Computed values

- fluorinated monoclinic HfO2(-111), with 18.3 F per nm², one impact of a neutral 50 eV Ar atom, incident at 75° from the normal, on a line that passes 0.66 Å from F 1.8 Å above the top and 1.29 Å from F 1.0 Å above the top, slab at 0 K, depths below the host's highest atom, negative above it: r2SCAN molecular dynamics (remark: one trajectory, not a mean) kinetic energy of the impinging particle at a simulation time of 26 fs 49.91 eV, kinetic energy of the impinging particle at a simulation time of 30.1 fs 49.81 eV, kinetic energy of the impinging particle at a simulation time of 46.9 fs 48.28 eV, kinetic energy of the impinging particle at a simulation time of 54.7 fs 33.92 eV, kinetic energy of the impinging particle at a simulation time of 61.7 fs 29.59 eV, kinetic energy of the impinging particle at a simulation time of 77.5 fs 29.65 eV
- non-crystalline SiO$_{2}$ with F, in reconstructed form, one impact of a neutral 5 eV Cl atom, θ = 0° from the surface normal, impact parameter b = 0.56 Å (F, depth 1.4 Å) and 0.92 Å (Si, depth 2.3 Å), T$_{slab}$ = 0 K, depth = 0 at the topmost host atom, negative above: r2SCAN molecular dynamics (remark: the total energy wasn't well conserved; one trajectory, not a mean; a learned potential made the glass) kinetic energy (KE) of the substrate atoms at a simulation time of 124.2 fs 1.45 eV, kinetic energy (KE) of the substrate atoms at a simulation time of 166.2 fs 1.54 eV, kinetic energy (KE) of the substrate atoms at a simulation time of 250.2 fs 1.50 eV, kinetic energy (KE) of the substrate atoms at a simulation time of 280.2 fs 1.56 eV, kinetic energy (KE) of the substrate atoms at a simulation time of 304.2 fs 1.47 eV, kinetic energy (KE) of the substrate atoms at a simulation time of 352.2 fs 1.28 eV
- reaction Ti(CH3CH(CH2)O)* → Ti* + CH3CH(CH2)O* on C54-TiSi2(131): non-spin-polarized r2SCAN+rVV10//rev-vdW-DF2 in VASP (remark: the same calculation in rev-vdW-DF2 missed its lab check; these minima needn't be the lowest) forward activation energy from the local minimum immediately preceding the transition state 0.509 eV, barrier of the reverse reaction from the nearest minimum on the product side of the transition state 0.416 eV
- c-In$_{2}$O$_{3}$, Al dopant on an In site, In site with S$_{6}$ symmetry, charge state +2: r2SCAN + T-matrix (remark: not checked against measurements; the defect's scattering is probably a little low; a charged defect's resonance can depend on the cell's size) frequency of the lowest phonon-scattering resonance, sharp or broad, determined from scattering phase shifts 2.2 THz